{"compound": "CdBi2HfO6", "space_group": "R3, rhombohedral", "method": "LDA", "remark": "doubtful", "mh* (harmonic average over directions) [m0]": 1.705}
{"compound": "ordered Sc0.5In0.5N", "space_group": "C2/m, monoclinic", "method": "LDA", "remark": "doubtful", "mh* (harmonic average over directions) [m0]": 0.670}
{"compound": "Pb2GaNbO6", "space_group": "I4/m, tetragonal", "method": "PBEsol", "remark": "doubtful", "mh* (harmonic average over directions) [m0]": 0.488}
{"compound": "Sn2Cd2SeTe3", "space_group": "Pm, monoclinic", "method": "LDA", "mh* (harmonic average over directions) [m0]": 0.542}
{"compound": "Lu2Zr2O7", "space_group": "C2/m, monoclinic", "method": "PBEsol", "mh* (harmonic average over directions) [m0]": 1.866}
{"compound": "Na3Ba2CaP2Bi", "space_group": "Amm2, orthorhombic", "method": "PBEsol", "mh* (harmonic average over directions) [m0]": 0.296, "Hill-averaged shear modulus GH [GPa]": 23.97, "Young's modulus E in the Hill approximation [GPa]": 58.36, "Hill-averaged Poisson ratio": 0.217, "speed of sound (longitudinal, polycrystalline) [km s⁻¹]": 3.927}
{"compound": "Y2C3N6", "space_group": "C2/m, monoclinic", "method": "LDA", "remark": "doubtful", "mh* (harmonic average over directions) [m0]": 1.487}
{"compound": "SrAg2Se2", "space_group": "P-3m1, trigonal", "method": "LDA", "remark": "doubtful: the gap is so narrow that the bands may be inverted", "mh* (harmonic average over directions) [m0]": 0.132}
{"compound": "Bi2SeO6", "space_group": "Ccce, orthorhombic", "method": "r²SCAN", "remark": "doubtful", "mh* (harmonic average over directions) [m0]": 1.635}
{"compound": "RbLiHgTe", "space_group": "F-43m, cubic", "method": "rMS-RPBEl", "mh* (harmonic average over directions) [m0]": 0.699}
{"compound": "SrPb5S6", "space_group": "C2/m", "method": "r2SCAN+SOC", "mh* (harmonic average over directions) [m0]": 0.279}
{"compound": "Ga4S4TeSe", "space_group": "Imm2, orthorhombic", "method": "PBEsol", "remark": "doubtful", "mh* (harmonic average over directions) [m0]": 1.893}
{"compound": "Pb4Mg2S3Se3", "space_group": "C2/m, monoclinic", "method": "rVV10", "mh* (harmonic average over directions) [m0]": 0.244}
{"compound": "BaMgTe2", "space_group": "Cmcm", "method": "PBEsol", "mh* (harmonic average over directions) [m0]": 0.421}
{"compound": "VIn3O4Cl4", "space_group": "Fmm2", "method": "r2SCAN+D3(BJ)-ATM", "remark": "doubtful", "mh* (harmonic average over directions) [m0]": 3.325}
{"compound": "In2GaAlSbP3", "space_group": "P1, triclinic", "method": "PBEsol+D3(BJ)", "mh* (harmonic average over directions) [m0]": 0.142}
{"compound": "K2NaAs", "space_group": "F-43m, cubic", "method": "PBEsol", "mh* (harmonic average over directions) [m0]": 0.278, "Hill-averaged shear modulus GH [GPa]": 7.62, "Young's modulus E in the Hill approximation [GPa]": 20.14, "elastic tensor component C11 [GPa]": 27.19, "elastic tensor component C12 [GPa]": 14.59}
{"compound": "SrGaAlS4", "space_group": "P4/nbm", "method": "vdW-DF3-opt1", "mh* (harmonic average over directions) [m0]": 0.886}
{"compound": "RbScGeBr6", "space_group": "P312", "method": "LAK", "mh* (harmonic average over directions) [m0]": 3.643}
{"compound": "Hf2ZrPtS8", "space_group": "C2/m, monoclinic", "method": "GLLB-SC", "mh* (harmonic average over directions) [m0]": 0.725}
{"compound": "CdSnGeZnO4", "space_group": "Pm", "method": "SCAN+rVV10", "mh* (harmonic average over directions) [m0]": 0.571}
{"compound": "K2SrMgBi2", "space_group": "P-4m2, tetragonal", "method": "PBEsol", "remark": "doubtful", "mh* (harmonic average over directions) [m0]": 1.604}
{"compound": "MgGa2PbN4", "space_group": "Pmm2, orthorhombic", "method": "r²SCAN", "remark": "doubtful", "mh* (harmonic average over directions) [m0]": 1.230}
{"compound": "W3Te5O", "space_group": "Cm", "method": "r²SCAN", "mh* (harmonic average over directions) [m0]": 0.931}
{"compound": "MgSc2GeO6", "space_group": "R-3, rhombohedral", "method": "HLE16", "mh* (harmonic average over directions) [m0]": 4.417}
{"compound": "ordered LiI0.5Br0.5", "space_group": "I-42d, tetragonal", "method": "PBEsol", "mh* (harmonic average over directions) [m0]": 1.298, "Hill-averaged shear modulus GH [GPa]": 5.46, "Young's modulus E in the Hill approximation [GPa]": 14.90, "elastic tensor component C11 [GPa]": 22.16, "elastic tensor component C12 [GPa]": 16.29, "elastic tensor component C13 [GPa]": 16.33}
{"compound": "Be4Zn2S3Se3", "space_group": "P3m1, trigonal", "method": "r2SCAN+SOC", "mh* (harmonic average over directions) [m0]": 0.477}
{"compound": "SrLi2SiTe4", "space_group": "I222, orthorhombic", "method": "r²SCAN", "mh* (harmonic average over directions) [m0]": 0.481}
{"compound": "Sr2Pb", "space_group": "Fm-3m, cubic", "method": "TASK", "mh* (harmonic average over directions) [m0]": 0.724}
{"compound": "ScGaIn2S6", "space_group": "Pm, monoclinic", "method": "LDA", "mh* (harmonic average over directions) [m0]": 0.881}
{"compound": "Fr2NaGaCl3F3", "space_group": "Fmm2", "method": "optB88-vdW", "mh* (harmonic average over directions) [m0]": 1.266}
{"compound": "ordered In0.8Ga0.2P", "space_group": "I-4, tetragonal", "method": "r²SCAN", "mh* (harmonic average over directions) [m0]": 0.181}